First-principles data

TaNiB2 (Pnma) (r2SCAN structure, axes b < a < c) was studied in LAK + Boltzmann transport with a constant relaxation time (remark: the same calculation in r2SCAN missed its lab check on Hall coefficients for a constant mean free path; a component's sign depends on the scattering that is assumed; so anisotropic that a polycrystal's value can lie far from the mean), where its ordinary weak-field Hall coefficient at 295 K (negative if electron-like) (field along a) equals 0.954 ×10⁻¹⁰ m³/C, its ordinary weak-field Hall coefficient at 295 K (negative if electron-like) (field along b) equals 8.66 ×10⁻¹⁰ m³/C, its ordinary weak-field Hall coefficient at 295 K (negative if electron-like) (field along c) equals 0.095 ×10⁻¹⁰ m³/C and its ordinary weak-field Hall coefficient at 295 K (negative if electron-like) (averaged over directions) equals 3.24 ×10⁻¹⁰ m³/C.

epsilon-HfH2 (I4/mmm) (r2SCAN structure) was studied in HSE06 + Boltzmann transport with a constant mean free path (remark: the same calculation in r2SCAN missed its lab check), where its ordinary weak-field Hall coefficient at 295 K (negative if electron-like) (field along a) equals -1.84 ×10⁻¹⁰ m³/C, its ordinary weak-field Hall coefficient at 295 K (negative if electron-like) (field along c) equals -8.64 ×10⁻¹⁰ m³/C and its ordinary weak-field Hall coefficient at 295 K (negative if electron-like) (averaged over directions) equals -4.11 ×10⁻¹⁰ m³/C.

Li2CdPb (F-43m) (r2SCAN structure) was studied in r2SCAN + spin-orbit coupling + Boltzmann transport with a constant mean free path (remark: the same calculation in r2SCAN missed its lab check; the lattice has imaginary phonons at 295 K in one or more functionals), where its ordinary weak-field Hall coefficient at 295 K (negative if electron-like) equals -42.4 ×10⁻¹⁰ m³/C.

Within r2SCAN + spin-orbit coupling + Boltzmann transport with a constant relaxation time, Ta3Ga2 (P4/mbm) (r2SCAN structure) (remark: the same calculation in r2SCAN missed its lab check on Hall coefficients for a constant mean free path; so anisotropic that a polycrystal's value can lie far from the mean) is found to have an ordinary weak-field Hall coefficient at 295 K (negative if electron-like) (field along a) of 3.07 ×10⁻¹⁰ m³/C, an ordinary weak-field Hall coefficient at 295 K (negative if electron-like) (field along c) of -1.09 ×10⁻¹⁰ m³/C and an ordinary weak-field Hall coefficient at 295 K (negative if electron-like) (averaged over directions) of 1.68 ×10⁻¹⁰ m³/C.

Within r2SCAN + Boltzmann transport with a constant relaxation time, RuSb (Pnma) (r2SCAN structure, axes b < a < c) (remark: this method missed its lab check on Hall coefficients for a constant mean free path; a component's sign depends on the scattering that is assumed) is found to have an ordinary weak-field Hall coefficient at 295 K (negative if electron-like) (field along a) of 2.15 ×10⁻¹⁰ m³/C, an ordinary weak-field Hall coefficient at 295 K (negative if electron-like) (field along b) of -3.20 ×10⁻¹⁰ m³/C, an ordinary weak-field Hall coefficient at 295 K (negative if electron-like) (field along c) of 0.908 ×10⁻¹⁰ m³/C and an ordinary weak-field Hall coefficient at 295 K (negative if electron-like) (averaged over directions) of -0.044 ×10⁻¹⁰ m³/C.

Within HSE06 + Boltzmann transport with a constant relaxation time, LaBi (lanthanum monobismuthide) (Fm-3m) (r2SCAN structure) (remark: the same calculation in r2SCAN missed its lab check on Hall coefficients for a constant mean free path; without dispersion, so weakly bound layers or chains may lie too far apart; its Fermi surface is small, so slight doping could change this greatly; the mean Hall coefficient's sign depends on the scattering that is assumed) is found to have an ordinary weak-field Hall coefficient at 295 K (negative if electron-like) of -34.8 ×10⁻¹⁰ m³/C.

half-Heusler LiInSn (r2SCAN structure) was studied in r2SCAN + Boltzmann transport with a constant relaxation time (remark: this method missed its lab check on Hall coefficients for a constant mean free path; its Fermi surface is small, so slight doping could change this greatly), where its ordinary weak-field Hall coefficient at 295 K (negative if electron-like) equals -141 ×10⁻¹⁰ m³/C.

Sc5Ge3 (P63/mcm) (r2SCAN structure) was studied in r2SCAN + spin-orbit coupling + Boltzmann transport with a constant mean free path (remark: the same calculation in r2SCAN missed its lab check), where its ordinary weak-field Hall coefficient at 295 K (negative if electron-like) (field along a) equals -5.29 ×10⁻¹⁰ m³/C, its ordinary weak-field Hall coefficient at 295 K (negative if electron-like) (field along c) equals -8.63 ×10⁻¹⁰ m³/C and its ordinary weak-field Hall coefficient at 295 K (negative if electron-like) (averaged over directions) equals -6.40 ×10⁻¹⁰ m³/C.

Pd5Ga3 (Pbam) (r2SCAN structure, axes c < a < b) was studied in LAK + Boltzmann transport with a constant mean free path (remark: the same calculation in r2SCAN missed its lab check; a component's sign depends on the scattering that is assumed), where its ordinary weak-field Hall coefficient at 295 K (negative if electron-like) (field along a) equals -1.94 ×10⁻¹⁰ m³/C, its ordinary weak-field Hall coefficient at 295 K (negative if electron-like) (field along b) equals -4.78 ×10⁻¹⁰ m³/C, its ordinary weak-field Hall coefficient at 295 K (negative if electron-like) (field along c) equals -3.44 ×10⁻¹⁰ m³/C and its ordinary weak-field Hall coefficient at 295 K (negative if electron-like) (averaged over directions) equals -3.38 ×10⁻¹⁰ m³/C.

Within HSE06 + Boltzmann transport with a constant relaxation time, BaBi3 (Pm-3m) (r2SCAN structure) (remark: the same calculation in r2SCAN missed its lab check on Hall coefficients for a constant mean free path; without dispersion, so weakly bound layers or chains may lie too far apart; the lattice has imaginary phonons at 295 K in one or more functionals) is found to have an ordinary weak-field Hall coefficient at 295 K (negative if electron-like) of 1.40 ×10⁻¹⁰ m³/C.

V2H (C2/m) (r2SCAN structure, axes b < a < c) was studied in PBEsol + Boltzmann transport with a constant mean free path (remark: the same calculation in r2SCAN missed its lab check; the lattice has imaginary phonons at 295 K in one or more functionals), where its ordinary weak-field Hall coefficient at 295 K (negative if electron-like) (averaged over directions) equals 1.61 ×10⁻¹⁰ m³/C.

KCu2Se2 (I4/mmm) (r2SCAN structure) was studied in HSE06 + Boltzmann transport with a constant mean free path (remark: the same calculation in r2SCAN missed its lab check; so anisotropic that a polycrystal's value can lie far from the mean), where its ordinary weak-field Hall coefficient at 295 K (negative if electron-like) (field along a) equals 3.93 ×10⁻¹⁰ m³/C, its ordinary weak-field Hall coefficient at 295 K (negative if electron-like) (field along c) equals 2.23 ×10⁻¹⁰ m³/C and its ordinary weak-field Hall coefficient at 295 K (negative if electron-like) (averaged over directions) equals 3.36 ×10⁻¹⁰ m³/C.

EuGe2-type calcium disilicide (r2SCAN structure) was studied in HSE06 + Boltzmann transport with a constant relaxation time (remark: the same calculation in r2SCAN missed its lab check on Hall coefficients for a constant mean free path; the mean Hall coefficient's sign depends on the scattering that is assumed), where its ordinary weak-field Hall coefficient at 295 K (negative if electron-like) (field along a) equals 2.25 ×10⁻¹⁰ m³/C, its ordinary weak-field Hall coefficient at 295 K (negative if electron-like) (field along c) equals -9.55 ×10⁻¹⁰ m³/C and its ordinary weak-field Hall coefficient at 295 K (negative if electron-like) (averaged over directions) equals -1.69 ×10⁻¹⁰ m³/C.

Within r2SCAN + spin-orbit coupling + Boltzmann transport with a constant mean free path, Y2Pt (Pnma) (r2SCAN structure, axes b < a < c) (remark: the same calculation in r2SCAN missed its lab check; so anisotropic that a polycrystal's value can lie far from the mean) is found to have an ordinary weak-field Hall coefficient at 295 K (negative if electron-like) (field along a) of -0.417 ×10⁻¹⁰ m³/C, an ordinary weak-field Hall coefficient at 295 K (negative if electron-like) (field along b) of -1.42 ×10⁻¹⁰ m³/C, an ordinary weak-field Hall coefficient at 295 K (negative if electron-like) (field along c) of 4.05 ×10⁻¹⁰ m³/C and an ordinary weak-field Hall coefficient at 295 K (negative if electron-like) (averaged over directions) of 0.737 ×10⁻¹⁰ m³/C.

La4Al5Br2 (Cmmm) (r2SCAN structure, axes c < a < b) was studied in PBEsol + Boltzmann transport with a constant mean free path (remark: the same calculation in r2SCAN missed its lab check; so anisotropic that a polycrystal's value can lie far from the mean), where its ordinary weak-field Hall coefficient at 295 K (negative if electron-like) (field along a) equals -7.14 ×10⁻¹⁰ m³/C, its ordinary weak-field Hall coefficient at 295 K (negative if electron-like) (field along b) equals 0.395 ×10⁻¹⁰ m³/C, its ordinary weak-field Hall coefficient at 295 K (negative if electron-like) (field along c) equals -3.99 ×10⁻¹⁰ m³/C and its ordinary weak-field Hall coefficient at 295 K (negative if electron-like) (averaged over directions) equals -3.58 ×10⁻¹⁰ m³/C.

Within HSE06 + Boltzmann transport with a constant relaxation time, rock-salt HgTe (Fm-3m) (r2SCAN structure) (remark: the same calculation in r2SCAN missed its lab check on Hall coefficients for a constant mean free path; without dispersion, so weakly bound layers or chains may lie too far apart; the lattice has imaginary phonons at 295 K in one or more functionals; the mean Hall coefficient's sign depends on the scattering that is assumed) is found to have an ordinary weak-field Hall coefficient at 295 K (negative if electron-like) of -2.95 ×10⁻¹⁰ m³/C.

Within r2SCAN + spin-orbit coupling + Boltzmann transport with a constant mean free path, blue gold (AuIn2) (r2SCAN structure) (remark: the same calculation in r2SCAN missed its lab check) is found to have an ordinary weak-field Hall coefficient at 295 K (negative if electron-like) of 0.794 ×10⁻¹⁰ m³/C.

B2 ScCu (Pm-3m) (r2SCAN structure) was studied in PBEsol + Boltzmann transport with a constant mean free path (remark: the same calculation in r2SCAN missed its lab check), where its ordinary weak-field Hall coefficient at 295 K (negative if electron-like) equals 0.585 ×10⁻¹⁰ m³/C.

LuPtGa (Pnma) (r2SCAN structure, axes b < a < c) was studied in PBEsol + Boltzmann transport with a constant mean free path (remark: the same calculation in r2SCAN missed its lab check; a component's sign depends on the scattering that is assumed; so anisotropic that a polycrystal's value can lie far from the mean), where its ordinary weak-field Hall coefficient at 295 K (negative if electron-like) (field along a) equals 2.01 ×10⁻¹⁰ m³/C, its ordinary weak-field Hall coefficient at 295 K (negative if electron-like) (field along b) equals -0.106 ×10⁻¹⁰ m³/C, its ordinary weak-field Hall coefficient at 295 K (negative if electron-like) (field along c) equals -0.742 ×10⁻¹⁰ m³/C and its ordinary weak-field Hall coefficient at 295 K (negative if electron-like) (averaged over directions) equals 0.387 ×10⁻¹⁰ m³/C.

Within r2SCAN + spin-orbit coupling + Boltzmann transport with a constant relaxation time, Zr2Ga3 (Fdd2) (r2SCAN structure, axes c < a < b) (remark: the same calculation in r2SCAN missed its lab check on Hall coefficients for a constant mean free path) is found to have an ordinary weak-field Hall coefficient at 295 K (negative if electron-like) (field along a) of 1.79 ×10⁻¹⁰ m³/C, an ordinary weak-field Hall coefficient at 295 K (negative if electron-like) (field along b) of 0.395 ×10⁻¹⁰ m³/C, an ordinary weak-field Hall coefficient at 295 K (negative if electron-like) (field along c) of 5.90 ×10⁻¹⁰ m³/C and an ordinary weak-field Hall coefficient at 295 K (negative if electron-like) (averaged over directions) of 2.70 ×10⁻¹⁰ m³/C.

Pd5InAs (P4/mmm) (r2SCAN structure) was studied in PBEsol + Boltzmann transport with a constant mean free path (remark: the same calculation in r2SCAN missed its lab check; a component's sign depends on the scattering that is assumed), where its ordinary weak-field Hall coefficient at 295 K (negative if electron-like) (field along a) equals -3.77 ×10⁻¹⁰ m³/C, its ordinary weak-field Hall coefficient at 295 K (negative if electron-like) (field along c) equals 5.31 ×10⁻¹⁰ m³/C and its ordinary weak-field Hall coefficient at 295 K (negative if electron-like) (averaged over directions) equals -0.740 ×10⁻¹⁰ m³/C.

LiRh3 (Imm2) (r2SCAN structure, axes a < c < b) was studied in HSE06 + Boltzmann transport with a constant mean free path (remark: the same calculation in r2SCAN missed its lab check; so anisotropic that a polycrystal's value can lie far from the mean), where its ordinary weak-field Hall coefficient at 295 K (negative if electron-like) (field along a) equals 0.692 ×10⁻¹⁰ m³/C, its ordinary weak-field Hall coefficient at 295 K (negative if electron-like) (field along b) equals 0.547 ×10⁻¹⁰ m³/C, its ordinary weak-field Hall coefficient at 295 K (negative if electron-like) (field along c) equals 1.46 ×10⁻¹⁰ m³/C and its ordinary weak-field Hall coefficient at 295 K (negative if electron-like) (averaged over directions) equals 0.899 ×10⁻¹⁰ m³/C.

Within HSE06 + Boltzmann transport with a constant relaxation time, CrB-type strontium monosilicide (r2SCAN structure, axes c < a < b) (remark: the same calculation in r2SCAN missed its lab check on Hall coefficients for a constant mean free path; the mean Hall coefficient's sign depends on the scattering that is assumed; so anisotropic that a polycrystal's value can lie far from the mean) is found to have an ordinary weak-field Hall coefficient at 295 K (negative if electron-like) (field along a) of -14.0 ×10⁻¹⁰ m³/C, an ordinary weak-field Hall coefficient at 295 K (negative if electron-like) (field along b) of 38.5 ×10⁻¹⁰ m³/C, an ordinary weak-field Hall coefficient at 295 K (negative if electron-like) (field along c) of 10.2 ×10⁻¹⁰ m³/C and an ordinary weak-field Hall coefficient at 295 K (negative if electron-like) (averaged over directions) of 11.6 ×10⁻¹⁰ m³/C.

Within HSE06 + Boltzmann transport with a constant relaxation time, LiCa2Ge3 (Pnnm) (r2SCAN structure, axes c < a < b) (remark: the same calculation in r2SCAN missed its lab check on Hall coefficients for a constant mean free path; so anisotropic that a polycrystal's value can lie far from the mean; numerically unsure, as it hardly conducts in one direction) is found to have an ordinary weak-field Hall coefficient at 295 K (negative if electron-like) (field along a) of 4.01 ×10⁻¹⁰ m³/C, an ordinary weak-field Hall coefficient at 295 K (negative if electron-like) (field along b) of 12.7 ×10⁻¹⁰ m³/C, an ordinary weak-field Hall coefficient at 295 K (negative if electron-like) (field along c) of 12.5 ×10⁻¹⁰ m³/C and an ordinary weak-field Hall coefficient at 295 K (negative if electron-like) (averaged over directions) of 9.75 ×10⁻¹⁰ m³/C.